DFT results

Fd-3m MgSc2S4(100) on I4/mmm Ca4Sb2O(001) / r2SCAN+rVV10 with HSE06 band edges (remark: this method missed its lab check) / valence offset (film less substrate) -2.14 eV / conduction offset (film less substrate) -0.89 eV
CoPtZn6 in Fmmm / r2SCAN meta-GGA / field gradient Vzz (Pt) -8.09 ×10²¹ V/m² / field gradient's asymmetry (Pt) 0.03
Sr5NbN4F2 in Amm2 / r2SCAN meta-GGA / mean electron effective mass 1.20 m_e
edgarbaileyite (Hg6Si2O7) / r2SCAN meta-GGA / field gradient Vzz (Si) 1.45 ×10²¹ V/m²
Na2CaHgSb2 in Pmc21 / r2SCAN+rVV10 / field gradient Vzz (Hg) 13.3 ×10²¹ V/m² / field gradient's asymmetry (Hg) 0.75
MgNiPtGa in I-4m2 / r2SCAN meta-GGA / field gradient Vzz (Pt) 9.99 ×10²¹ V/m² / field gradient's asymmetry (Pt) 0.00
cubic Zn2Ti3O8, aluminum incorporated on the titanium sublattice, in the growth that favours it most / r2SCAN with HSE06 band edges / formation energy with Fermi level in mid gap 0.97 eV
CaNi3PtB in P6/mmm / r2SCAN meta-GGA / field gradient's asymmetry (Ni) 0.03 / field gradient Vzz (Pt) -10.1 ×10²¹ V/m² / field gradient's asymmetry (Pt) 0.00
LaMn2GeN in Cmcm / r2SCAN + spin-orbit coupling / orbital moments (spins along b, Mn) 0.010 μB / orbital moments (spins along a, Mn) 0.007 μB
Mg2Si5N8 in Cc / r2SCAN meta-GGA (remark: signs depend on the cell's orientation) / Pockels coefficient (r23) 0.04 pm/V / Pockels coefficient (r31) -0.02 pm/V / Pockels coefficient (r42) 0.01 pm/V
SrMg2PtZn in I4mm / r2SCAN meta-GGA / field gradient Vzz (Pt) -14.7 ×10²¹ V/m² / field gradient's asymmetry (Pt) 0.00
LaNi12 in I4/mmm / r2SCAN + spin-orbit coupling / magnetic anisotropy constant 0.44 MJ/m³ / magnetic anisotropy energy 0.036 meV per magnetic atom / magnetic anisotropy field 2.1 T / magnetic hardness parameter 1.40 / bound on the energy product 56 kJ/m³
BaPtAuIn in R3m, Mössbauer hyperfine parameters of 197Au / r2SCAN meta-GGA / quadrupole splitting (Au) 2.81 mm/s / field gradient Vzz (Au) 26.5 ×10²¹ V/m² / field gradient's asymmetry (Au) 0.00
Sr4As2O in I4/mmm, fluorine incorporated on the oxygen sublattice, in the growth that favours it most / r2SCAN+rVV10 with HSE06 band edges (remark: further charges may be stable) / formation energy with Fermi level in mid gap -0.31 eV
IrPTe in P213 / r2SCAN meta-GGA / field gradient Vzz (Ir) -6.05 ×10²¹ V/m² / field gradient's asymmetry (Ir) 0.00 / quadrupole coupling size (Ir) 119 MHz / highest NQR line (Ir) 59.7 MHz
La2MnIr4Ge3 in P-4m2 / r2SCAN meta-GGA / field gradient Vzz (La) 3.21 ×10²¹ V/m²
Pd2AgAu in P4/mmm / r2SCAN meta-GGA / field gradient Vzz (Au) -4.80 ×10²¹ V/m² / field gradient's asymmetry (Au) 0.00 / quadrupole coupling size (Au) 63.5 MHz / highest NQR line (Au) 31.8 MHz
ZrVF6 in Fm-3m / r2SCAN + spin-orbit coupling / magnetic anisotropy constant -0.014 MJ/m³ / magnetic anisotropy energy -0.012 meV per magnetic atom
Ni2In-type dicobalt germanide / r2SCAN + spin-orbit coupling / magnetic anisotropy constant 0.11 MJ/m³ / magnetic anisotropy energy 0.012 meV per magnetic atom
YAuBi2 in P4/nmm / r2SCAN+rVV10 / field gradient Vzz (Au) -4.19 ×10²¹ V/m² / field gradient's asymmetry (Au) 0.00 / quadrupole coupling size (Au) 55.4 MHz / highest NQR line (Au) 27.7 MHz
monolayer HfSe2 on Ir(110) / r2SCAN+rVV10 (remark: the sheet didn't stay whole) / change of vacuum level on adding the sheet -0.045 eV
Cu4Mo5O17 in P-1 / r2SCAN + spin-orbit coupling (remark: The undoped crystal's own electrons and holes change the coefficient by 10 μV/K or more up to 10¹⁸ per cm³ at 600 K and up to 10²⁰ at 900 K, and the second set's often at heavier doping and lower temperature too. Those values, of which some even have their sign reversed, hang on the gap, and on giving electrons and holes the same relaxation time. r2SCAN usually makes a gap too narrow. HSE06 gives these bands a gap of 1.65 eV; The holes are so heavy that they may hop rather than move in bands, which the calculation assumes) / undoped Seebeck coefficient (600 K) -270 μV/K / undoped Seebeck coefficient (900 K) -219 μV/K
CuAl2Si2O7F2 in Pnma, neutral Al vacancy, Al-rich / r2SCAN meta-GGA (remark: ends as Cu on Al's site beside a vacancy of Cu) / formation energy 13.0 eV
IrBi2 in P21/c / r2SCAN+rVV10 / field gradient Vzz (Ir) 11.3 ×10²¹ V/m² / field gradient's asymmetry (Ir) 0.49 / quadrupole coupling size (Ir) 223 MHz / highest NQR line (Ir) 116 MHz